First-principles data

At the LAK + Boltzmann transport with a constant relaxation time level, ScAgSn (space group P-62m) (r2SCAN structure) (remark: the same calculation in r2SCAN missed its lab check on Hall coefficients for a constant mean free path; so anisotropic that a polycrystal's value can lie far from the mean) shows an ordinary R<sub>H</sub> (B ∥ a, B → 0, 295 K) of -12.6 ×10⁻¹⁰ m³/C, a weak-field ordinary Hall constant at 295 K for a c-axis field (positive if hole-like) of 63.8 ×10⁻¹⁰ m³/C and a 295 K ordinary Hall coeff. (low field, avg. over directions, − for electrons, + for holes) of 12.9 ×10⁻¹⁰ m³/C.